First-principles data

Q: What does r2SCAN give for Al2MgSe4 (P3m1, No. 156)?
A: The formation energy from the elements is -1.12 eV per atom.